Computed values

| Crystal | Space group | Theory | Result |
|---|---|---|---|
| Nd4SbTe3 | #139 | r2SCAN meta-GGA | modulus of elasticity in shear 29 GPa; elastic modulus (E) 74 GPa |
| CoMnB(113) surface | #69 | r2SCAN meta-GGA | surface energy per unit area 2.3 J m⁻² |